BiAlO3 (Pcca) | DFT (r2SCAN) | average net Bader charge per Bi atom 1.96 e | average net Bader charge per Al atom 2.57 e | average net Bader charge per O atom -1.51 e
MgRh4Si3Y2 (P-4m2, no. 115) | DFT (r2SCAN) | ω_p 3.85 eV | RMS Fermi velocity 3.83 ×10⁵ m/s | ρ_0 × λ 14.7 ×10⁻¹⁶ Ω m² | lowest Drude plasma frequency 3.35 eV | ħω_p (max) 4.08 eV | ρλ product along the best axis 12.7 ×10⁻¹⁶ Ω m²
AuC5Hf7 (Cmcm, no. 63) | DFT (r2SCAN) | density of states at the Fermi energy 0.26 per eV per atom
Co2GaZn (P4/mmm, no. 123) | DFT (r2SCAN) | largest on-site spin moment (sphere-integrated) 1.18 Bohr magnetons | average spin splitting in the highest 1 eV of occupied states 0.075 eV | average spin splitting within 1 eV above the conduction band minimum 0.10 eV | maximum current spin polarization 36 % | altermagnetic stabilisation energy, min E_other − min E_AM 3.3 meV per magnetic atom
C2CsO6Pr (P-1, no. 2) | DFT (r2SCAN) | elastic stiffness constant C45 2.6 GPa | elastic stiffness constant C46 0.7 GPa | elastic stiffness constant C56 -5.8 GPa
La6Ge2PSe3 (C2/m) | r2SCAN+rVV10 | ε_2^inter(0.5 eV) 1.5 | ε_2^inter(0.75 eV) 3.2 | ε_2^inter(1 eV) 7.8 | ε_2^inter(1.25 eV) 9.2 | ε_2^inter(1.5 eV) 8.9 | ε_2^inter(2 eV) 6.0
LaTaNbRu2 (I-4m2) | DFT (r2SCAN) | density of states at the Fermi energy 0.73 per eV per atom
Ba3Cu2Si4 (C2/m, no. 12) | DFT (r2SCAN) | modulus of rigidity (G) 33.4 GPa | Young's modulus 83.6 GPa | Poisson's ratio ν 0.25 | D_calc 4.76 g/cm^3 | modulus of hydrostatic compression 55.9 GPa | universal anisotropy index A^U 0.09